{"formula": "fcc Rh(111) / Pd3Si-terminated Fe2P-type Pd2Si(0001) junction", "case": "bottom layer named first, 16:3 surface-cell coincidence, residual strain ≤ 2.1%, close-packed rows at 21° to those of the preceding crystal", "xc": "r²SCAN", "remark": "an idealized interface; a lower structure may exist", "interfacial layer separation between the bottom Rh and the top Pd2Si [angstrom]": 2.18, "nearest-neighbor Rh-Si separation between the lower Rh and the upper Pd2Si [angstrom]": 2.27, "nearest-neighbor Rh-Pd separation between the lower Rh and the upper Pd2Si [angstrom]": 2.65}